Computed values

Q: What does HSE06+D3(BJ) give for Br₄ICl₃ [#44] (remark: doubtful: it relaxed to a cell whose proportions differ from the given one's by over 8%)?
A: The ΔHf is -0.28 eV per atom.

Q: What does r2SCAN give for GeCu2O4 [C2/c] (+1.2% uniaxial strain along [100])?
A: The lowest q = 0 optical phonon frequency ν_opt (minus sign if imaginary) is 111.4 cm^-1.

Q: What does HSE06 give for AuAgLa₂ [#160] (remark: without LO-TO splitting)?
A: The maximum zone-center phonon frequency (no LO-TO splitting) is 108 cm^-1.

Task: estimate the BEEF-vdW result for Mn₂NbHf [#123].
Answer: longitudinal wave velocity of the polycrystalline aggregate 5.307 km s⁻¹, transverse sound velocity vt of the polycrystalline aggregate 2.781 km s⁻¹ and Debye temperature derived from elastic moduli 374.8 K

Task: estimate the sX-LDA result for Ba2SrCaS4 [P2/m].
Answer: V/N 27.7 A^3/atom

Q: What does HSE06+D3(BJ) give for Sn₂ZrS₅Se [#156]?
A: The C13 is 14.34 GPa, the C33 is 44.46 GPa, the C44 is 13.68 GPa and the Voigt-Reuss-Hill Poisson ratio ν_VRH is 0.233.

Q: What does r2SCAN give for PdAg₃ [#221] (remark: without LO-TO splitting)?
A: The maximum zone-center phonon frequency (no LO-TO splitting) is 178 cm^-1.

Q: What does HSE06 give for CaBaSbH [#187]?
A: The calculated energy band gap is 1.54 eV.

Q: What does Stillinger-Weber (force field) give for Zn5Se3STe [Cm] (-1% biaxial strain in the (001) plane)?
A: The E_strained − E_unstrained is 1.702 meV atom⁻¹ and the average in-plane stress (tensile positive) is -1.177 GPa.

Q: What does PET-OMAD-S (machine-learned potential) give for InAlPAs [R3m]?
A: The bulk modulus K is 65 GPa.

Task: estimate the PBEsol result for TiVC2 [P63/mmc].
Answer: lowest q = 0 optical phonon frequency ν_opt (minus sign if imaginary) 172.4 cm^-1

Task: estimate the evGW0@r2SCAN result for ZrCdSeO₆ [#149].
Answer: calculated minimum direct band gap 3.831 eV